We ran r2SCAN on Nb3BAs (Cmcm) and found that its principal component of the electric field gradient at the boron site is -0.27 ×10²¹ V/m², its asymmetry parameter of the electric field gradient at B is 0.19, its magnitude of CQ(B) is 0.261 MHz, its highest zero-field quadrupole resonance frequency of the B nuclei is 0.131 MHz, its principal component of the electric field gradient at the arsenic site is -5.13 ×10²¹ V/m² and its asymmetry parameter of the electric field gradient at As is 0.05.
We ran r2SCAN on Ag2BeSiS4 (I-4) and found that its splitting of the top two valence bands is 0.25 eV.
We ran r2SCAN+U on MoNa2O4Sc (P2/m) and found that its me* (DOS) is 3.8 m₀, its CB effective density of states at room temperature is 1.8e+20 per cm³, its energy of the next same-spin conduction band above the lowest conduction band is 0.03 eV, its mh is 3.4 m₀, its density of states effective mass of holes is 4.4 m₀ and its hole effective density of states (Nv) at room temperature is 2.3e+20 per cm³.
When Cu2C2N3H2Cl2 (Imma) is calculated with HSE06, the computed smallest direct gap is 1.40 eV.
When CdCsTbTe3 (Cmcm) is calculated with r2SCAN+rVV10, the a-axis hole effective mass is 0.21 m₀, the hole effective mass along c is 1.1 m₀ and the b-axis hole mass mh,b is 2.2 m₀.
We ran r2SCAN on CoFeNpP2 (I-4m2) and found that its average volume per atom is 14.7 Å3/atom.
When NaTmGeO4 (Pnma) is calculated with r2SCAN, the b-axis hole mass mh,b is 1.5 m₀ and the hole effective mass along c is 5.1 m₀.
We ran r2SCAN on B6CLi (Amm2) and found that its me* (DOS) is 0.34 m₀, its CB effective density of states at room temperature is 5e+18 per cm³, its energy difference between the first and second conduction bands is 2.42 eV, its mh is 0.54 m₀, its density of states effective mass of holes is 0.76 m₀ and its hole effective density of states (Nv) at room temperature is 1.7e+19 per cm³.
When CoNiSnZr (F-43m) is calculated with r2SCAN, the colour parameter L* is 72, the CIELAB a* (+ red, − green) is 2, the b* value is -2 and the C* is 3.
We ran r2SCAN on Cu2Y3Zn (P-3m1) and found that its shortest Y–Cu distance is 2.97 Å and its shortest Y–Zn distance is 3.03 Å.
When Na2Ni2USe4 (P-1) is calculated with r2SCAN, the Ni-projected spin moment magnitude from a calculation with spin-orbit coupling is 0.90 Bohr magnetons, the U-projected spin moment magnitude from a calculation with spin-orbit coupling is 1.84 Bohr magnetons and the spin contribution to the total magnetic moment with SOC is 0.10 μB per formula unit.
We ran r2SCAN on CuFe2Pt4Rh (P4mm) and found that its shortest Fe–Pt distance is 2.65 Å, its shortest Pt–Cu distance is 2.65 Å and its shortest Rh–Pt distance is 2.73 Å.
We ran r2SCAN on Ba2CmIrO6 (Fm-3m) and found that its Cm magnetic moment is 6.14 Bohr magnetons, its local magnetic moment on Ir is -0.78 Bohr magnetons and its local magnetic moment on O is -0.10 Bohr magnetons.
We ran HSE06 on NaCaUCl6 (P-31c) and found that its size of the largest magnetic moment inside any uranium atomic sphere is 2.72 Bohr magnetons.
When Hf4In3Zr4 (Immm) is calculated with r2SCAN, the Fermi-level DOS projected onto Hf 5d orbitals (per eV per Hf atom) is 0.63, the Fermi-level DOS projected onto Zr 4d orbitals (per eV per Zr atom) is 0.80, the Fermi-level DOS projected onto In 5s orbitals (per eV per In atom) is 0.022 and the Fermi-level DOS projected onto In 5p orbitals (per eV per In atom) is 0.22.
When Ba4O12Pu3Y (P-1) is calculated with r2SCAN+U, the energy above hull (E_hull) is 20 meV/atom and the mass per unit volume is 7.79 g cm⁻³.
We ran r2SCAN on InMo4S8 (F-43m) and found that its principal component of the electric field gradient at the indium site is 1.47 ×10²¹ V/m², its asymmetry parameter of the electric field gradient at In is 0.32, its magnitude of CQ(In) is 27.5 MHz, its highest zero-field quadrupole resonance frequency of the In nuclei is 4.54 MHz, its principal component of the electric field gradient at the molybdenum site is -2.70 ×10²¹ V/m² and its asymmetry parameter of the electric field gradient at Mo is 0.57.
When Ga5Rh6Si (Immm) is calculated with r2SCAN, the ε″ (interband, 3 eV) is 13 and the ε″ (interband, 5 eV) is 5.5.
We ran r2SCAN on GaLiSTe (Cc) and found that its shortest Ga–S distance is 2.31 Å, its shortest Li–S distance is 2.45 Å and its shortest Ga–Te distance is 2.60 Å.
When Au2Mg3Pd3 (Pmmm) is calculated with r2SCAN, the ε″ (interband, 0.5 eV) is 54, the ε″ (interband, 0.75 eV) is 35, the ε″ (interband, 1 eV) is 36, the ε″ (interband, 1.25 eV) is 35, the ε″ (interband, 1.5 eV) is 28 and the ε″ (interband, 2 eV) is 14.
When PbYbZn (P63mc) is calculated with r2SCAN, the compression modulus is 52 GPa.
We ran HSE06 on InMnS4Zn (Imma) and found that its computed band gap in one spin channel is 2.61 eV.
We ran r2SCAN on As4HfNi4Ti2 (Pm) and found that its per-atom electron population of the occupied As(4s) states is 1.6, its band center ε_4s − EF of occupied As states is -12.39 eV, its per-atom electron population of the occupied As(4p) states is 3.9 and its band center ε_4p − EF of occupied As states is -4.59 eV.
When InPtSc2 (P4/mmm) is calculated with r2SCAN, the per-atom electron population of the occupied In(5p) states is 2.5 and the band center ε_5p − EF of occupied In states is -2.64 eV.